Within HSE06 with spin-orbit coupling, Cu3NbO4 (space group I-42m) is found to have a CBM spin splitting (HSE06) of 0.000 meV, a bandgap calculated using HSE06 with SOC of 1.35 eV, a HSE06 spin splitting at the valence band maximum of 17 meV, a HSE06 k-linear spin-splitting coefficient at the CBM of 0.00 eV Å, a HSE06+SOC band gap indirectness (E_dir − Eg) of 0.06 eV and a valley splitting at the valence band maximum (HSE06) of 16.6 meV.

Within r2SCAN+rVV10, Cs₂BeO₂ (space group P2₁/c) is found to have a shear modulus μ of 8 GPa and a Young modulus of 22 GPa.

Within r²SCAN, Lu₂ZrO₅ (space group C2/m) is found to have a net spin moment of 0.00 μB per atom.

BiGaTeO6 (space group P312) (temperature: 300, mass of: Bi, mass: 40.0) was studied in Boltzmann equation in the hybrid HSE06, with Bi's mass set to 40, where its average lattice thermal conductivity at 300 K from the Boltzmann transport equation (HSE06, mass of one element changed) equals 6.69 W/mK, its lattice thermal conductivity along the most conductive direction at 300 K from the Boltzmann transport equation (HSE06, atomic mass of one element changed) equals 7.27 W/mK, its lattice thermal conductivity along the least conductive direction at 300 K (BTE, HSE06, atomic mass of one element changed) equals 5.53 W/mK, its ratio of maximum to minimum directional lattice thermal conductivity at 300 K from the Boltzmann transport equation with HSE06 and a modified atomic mass for one element equals 1.31, its average κL without isotope scattering at 300 K (HSE06 BTE, one element's mass modified) equals 6.73 W/mK and its phonon ⟨Γ/ω⟩ at 300 K (HSE06, BTE, modified mass for one element) equals 1.86 %.